First-principles data

According to one-shot HSE06 on r2SCAN+rVV10 orbitals and geometries, a T-phase (P42/nmc) Hf0.5Zr0.5O2 (100) film with 7 layers of metal ions and vacuum on both sides (orientation given in the axes of a 3.6 × 3.6 × 5.2 Å cell, Hf planes alternating with Zr planes, both faces clean) (remark: not checked against measurements; it may have no barrier to the lower form; only metastable) has a surface energy γ (mean of both faces) of 1.56 J m⁻².